DFT results

cubic trinickel silicide [Pm-3m], interstitial Cl (Cl_i) diffusion, Cl adjacent to 4 Ni and 1 Si at the highest saddle of the three-dimensional diffusion path, with host Ni shifted out of lattice positions
functional: r²SCAN
shortest Cl-Ni distance: 1.98 Å
shortest Cl-Si distance: 2.34 Å
distance of Cl from the nearest ideal Ni site (a vacated one): 1.29 Å
length of Cl's hop: 0.97 Å

Ni2Si [Pnma], Cl migration by the interstitial mechanism, at the highest saddle for diffusion along [010], Cl next to 6 Ni and 3 Si, host Si displaced off the lattice sites
functional: r²SCAN
shortest Cl-Ni distance: 2.05 Å
shortest Cl-Si distance: 2.07 Å
distance of Cl from the nearest ideal Si site (a vacated one): 1.23 Å
length of Cl's hop: 1.85 Å